Computed values

LAK run on chalcopyrite InCuSe2 (No. 122) finished: calculated excess of the least direct gap over the band gap in LAK = 0.00 eV